Simulation summary

Within r²SCAN+rVV10, diamond(111), with one H on each top C atom, after adsorbing 6.8 HF per nm² (0.88 nm² cell) (remark: a rebuilt layer, which a real surface needn't reach) is found to have a n_bb,broken per simulation cell of 1.